[r²SCAN+rVV10] α-ZrI2: calculated E_g = 0.28 eV [experiment: band gap 0.1 eV (α (β-MoTe2 type), approximate, electrical)]
[HSE] Sr4GaTaO8 (space group Cmmm): calculated E_g = 5.17 eV
[HSE] (Br5)(AsF6) (space group C2/c): calculated E_g = 2.68 eV
[HSE] LaSi2P6 (space group Cmc21): calculated E_g = 1.45 eV
[HSE] TbBO3 (space group Ama2) (remark: 4f levels left out): calculated E_g = 6.24 eV
[HSE] Sr3Fe2RhO9 (space group P4/mmm): calculated E_g = 0.00 eV
[HSE] FeAuO3 (space group C2/m): calculated E_g = 1.91 eV
[r²SCAN+rVV10] C12H14O4S3 (space group P-1): calculated E_g = 2.75 eV
[GW (G₀W₀@r²SCAN)] Al11O15N (space group P1): calculated E_g = 7.43 eV
[r²SCAN] LaGaGe2O7 (space group P21/c): calculated E_g = 3.76 eV
[r²SCAN+rVV10] CsAlP2SeS6 (space group C2): calculated E_g = 2.81 eV
[r²SCAN] Ti2V2Ga3 (space group Cmmm): calculated E_g = 0.00 eV
[HSE] BaYNiSe3 (space group Cmcm): calculated E_g = 1.04 eV
[r²SCAN] Ag6(AsF6)F6 (space group R-3): calculated E_g = 0.00 eV
[HSE] Ba2AuSnSe5 (space group Cmc21): calculated E_g = 0.00 eV
[HSE] CaBi3O4Br3 (space group I4mm): calculated E_g = 1.80 eV